Calculated properties

Within DFT (r2SCAN), RbCu2F7 in C2/c is found to have a mean Bader basin volume V_Bader of Rb of 24.8 Å3, a mean Bader basin volume V_Bader of Cu of 8.1 Å3 and a mean Bader basin volume V_Bader of F of 14.4 Å3.
ScMgZr in P4/nmm was studied in DFT (r2SCAN), where its mean Bader basin volume V_Bader of Sc equals 16.2 Å3, its mean Bader basin volume V_Bader of Mg equals 25.1 Å3 and its mean Bader basin volume V_Bader of Zr equals 28.8 Å3.